First-principles data

[r2SCAN] Mn2ScBC (112) surface in Cmcm, Mn-terminated, with B beneath: half the trace of the surface stress tensor (tensile positive) = 0.5 N/m
[r2SCAN+rVV10] TeSe (110) surface in I4/mmm, TeSe-terminated, with TeSe beneath: half the trace of the surface stress tensor (tensile positive) = 0.6 N/m
[r2SCAN+rVV10] SmRb3P2S8 (10-2) surface in P2_1, S-terminated, with 2 S beneath (remark: 4f levels left out): half the trace of the surface stress tensor (tensile positive) = 0.3 N/m
[r2SCAN] cubic ReO3 (111) surface, terminated by a half layer of O, with Re beneath: half the trace of the surface stress tensor (tensile positive) = -2.9 N/m